Computed values

According to r2SCAN meta-GGA, Au8 Ca2 Sn1 [#12] has an interband ε2 (3 eV) of 7.5 and an interband ε2 (5 eV) of 5.3.
According to r2SCAN meta-GGA, Ca1 Ge3 Pt1 [#107] has an interband ε2 (0.5 eV) of 50, an interband ε2 (0.75 eV) of 41, an interband ε2 (1 eV) of 36, an interband ε2 (1.25 eV) of 31, an interband ε2 (1.5 eV) of 20 and an interband ε2 (2 eV) of 15.
According to r2SCAN meta-GGA, Nb2RuSi2 [P4/mbm] has an interband ε2 (3 eV) of 23 and an interband ε2 (5 eV) of 11.
According to r2SCAN meta-GGA, B1 Ge3 Hf5 [#193] has an interband ε2 (0.5 eV) of 67, an interband ε2 (0.75 eV) of 26, an interband ε2 (1 eV) of 18, an interband ε2 (1.25 eV) of 19, an interband ε2 (1.5 eV) of 16 and an interband ε2 (2 eV) of 15.
At the r2SCAN meta-GGA level, Ga16 Ir3 La4 [#123] shows an interband ε2 (0.5 eV) of 25, an interband ε2 (0.75 eV) of 23, an interband ε2 (1 eV) of 26, an interband ε2 (1.25 eV) of 36, an interband ε2 (1.5 eV) of 38 and an interband ε2 (2 eV) of 26.
According to r2SCAN meta-GGA, La4 Mg1 Ru1 [#216] has an interband ε2 (0.5 eV) of 108, an interband ε2 (0.75 eV) of 72, an interband ε2 (1 eV) of 57, an interband ε2 (1.25 eV) of 40, an interband ε2 (1.5 eV) of 31 and an interband ε2 (2 eV) of 21.
At the r2SCAN meta-GGA level, Ir1 Si1 V6 [#200] shows an interband ε2 (0.5 eV) of 101, an interband ε2 (0.75 eV) of 49, an interband ε2 (1 eV) of 53, an interband ε2 (1.25 eV) of 58, an interband ε2 (1.5 eV) of 56 and an interband ε2 (2 eV) of 33.
According to r2SCAN meta-GGA, Ag1 Au1 Zr6 [#200] has an interband ε2 (3 eV) of 9.9 and an interband ε2 (5 eV) of 7.3.